First-principles data

Hf2ZrW3N6 [P3] by PBE (remark: doubtful: it includes the strain energy of another functional's geometry) -> mixing energy relative to ZrWN2 and HfWN2 in the P3 structure -1.041 meV/atom
CdHgSTe [P3m1, No. 156], (11-20) slab, 4.5 Å film by r2SCAN+D4 (remark: doubtful: it includes the strain energy of another functional's geometry) -> specific surface energy 0.21 J m⁻²
RbO [Immm, No. 71] by PBE -> calculated VBM–CBM gap 1.89 eV
InGaAl2O6 [R3, No. 146] by PBE+D3 (remark: doubtful) -> hole eff. mass (directional harmonic avg.) 2.023 m_0
Ni2In3 [P-3m1, No. 164], (0001) slab, 10.7 Å film by PBE -> mean nearest-neighbour (NN) spacing 2.664 Å, distance between the top and bottom atomic planes of the slab 9.143 Å, smallest interatomic separation 2.633 Å
manganese(II) telluride [P-3m1, No. 164], neutral Te self-interstitial (Te_i), 36-atom cell by r2SCAN -> density of electronic states g(E) within roughly 0.4 eV on either side of the Fermi level 0.238 states/eV per atom, spin polarization near the Fermi level 1.96 %, net spin magnetic moment per cell 0.936 μB, largest atomic spin magnetic moment 4.156 μB
CoFe [C2/m, No. 12], (100) slab, 8.5 Å film by PW91 -> net magnetic moment μ 2.27 μB/atom
SnBiSbTe4, neutral Te monovacancy (V_Te) (next to 3 Bi and 3 Sn) in a sheet, 28-atom cell, from the pure elements by PBEsol (remark: doubtful: it includes the strain energy of another functional's geometry) -> E_form 2.11 eV
wurtzite cadmium(II) oxide, (11-20) slab, 5.5 Å film by PBE+D3 (remark: doubtful: it includes the strain energy of another functional's geometry) -> specific surface energy 1.03 J m⁻² [measured: CdO (Fm-3m): mean surface energy 0.5 J/m² (rough surface enthalpy from heat of dissolution of powder, heat of solution calorimetry)]
Ge4S2SeTe, neutral Ge-on-Se antisite in a sheet, 32-atom cell by WC -> work function Φ 4.31 eV
MgCd2Hg3S6 [Cm, No. 8] by r2SCAN -> mass per unit volume 5.725 g/cc, mean nearest-neighbour (NN) spacing 2.513 Å, a 7.193 Å, lattice parameter b 12.46 Å, length of lattice vector c 7.164 Å, cell angle beta (conventional cell) 109.5 °
wurtzite indium(III) nitride, (11-20) slab, 9.0 Å film by PW91 -> E_vac − E_VBM 5.42 eV
TaW, (100) film, about 11 Å thick by PBE -> work function Φ 4.05 eV
BaCd [Pm-3m, No. 221] by PBE -> volume 38.6 Å³/atom
wurtzite gallium(III) nitride [P63mc, No. 186], Mn on the Ga site (Mn_Ga), 1 in 18 by SCAN -> largest atomic spin magnetic moment 3.588 μB
boron nitride [P-6m2, No. 187], nanosheet, 3 layers by HSE06@PBE -> E_vac − E_VBM 6.59 eV